Computed values

PBEsol predicts that ordered InP0.6Sb0.4 (C2) has a lowest ω_opt(Γ) (< 0 if imaginary) of 53.65 1/cm.

PET-MAD-S 1.6 (machine-learned potential) gives the (10-10) surface plane of ScAl2 (P63/mmc) (9.2 Å film) a surface energy γ of 1.42 J/m².

PBEsol gives FrAgSnF6 (P312) a single-crystal elastic constant C44 of 8.84 GPa, a Hill-averaged Poisson ratio of 0.374, a longitudinal sound speed in the polycrystalline material of 2.489 km s⁻¹, a transverse elastic wave velocity in the polycrystal of 1.115 km s⁻¹ and a Debye temperature from elastic constants of 133.3 K.

PET-OMAD-S (machine-learned potential) predicts that the neutral point defect Va_V in TaV2W3 (P4/mmm) (24-atom cell, from the pure elements) has a defect formation enthalpy ΔH_f of 4.08 eV.

r2SCAN predicts that a sheet of SnS (Cmc21) (5 layers) has an EA of 3.44 eV. In the lab, SnS (Pnma) shows an electron affinity of 3.65 eV (single crystal, 300 K, XPS and IPES).

GAM predicts that a neutral Zr-on-Ba antisite in Ba2ZrTiO6 (Fm-3m) (30-atom cell) has a total spin magnetic moment of the cell of 1.999 μ_B and a maximum spin magnetic moment on a single atom of 0.693 μ_B.

HSE06 gives CoAg2Cu (R3m) (remark: doubtful: it includes the strain energy of another functional's geometry) a heat of formation of 0.13 eV atom⁻¹.

BEEF-vdW gives the (110) surface of Zr3Nb2N5 (C2/m) (12.0 Å film) a calculated bandgap energy of 0.00 eV.

PBEsol gives the neutral point defect V_Nb in Hf2ZrNbN4 (P4/mmm) (32-atom cell) a mean density of states in a window of roughly ±0.4 eV centred on E_F of 0.331 states/eV per atom.

PET-OMat-S (machine-learned potential) predicts that Pd2Ga2Al (P-3m1) has a lowest ω_opt(Γ) (< 0 if imaginary) of 99.78 1/cm.

r2SCAN predicts that the point defect P_N in W3Ni2N (P4132) (1 in 4) has a mean density of states in a window of roughly ±0.4 eV centred on E_F of 0.585 states/eV per atom.

HSE06 predicts that K2TeI4 (I4/mmm) has a single-crystal elastic constant C44 of 2.01 GPa, a Hill-averaged Poisson ratio of 0.297, a longitudinal sound speed in the polycrystalline material of 1.871 km s⁻¹, a transverse elastic wave velocity in the polycrystal of 1.005 km s⁻¹ and a Debye temperature from elastic constants of 92.92 K.

optB86b-vdW predicts that the (001) surface of TiCoAl (Cmcm) (10.0 Å film) has a workfunction of 4.20 eV.

LDA predicts that the neutral point defect F_i in SnGe2 (Pmm2) (24-atom cell, Sn-rich) has a defect formation enthalpy ΔH_f of -2.37 eV.

r2SCAN predicts that the (100) surface plane of CrPd4Au4 (I4/mmm) (8.4 Å film) (remark: not the ground state) has a surface energy γ of 1.59 J/m².

PET-MAD-S 1.6 (machine-learned potential) predicts that Ba3CaMg (Cmcm) (remark: without LO-TO splitting) has a highest phonon wavenumber at q = 0 (without LO–TO splitting) of 133 1/cm.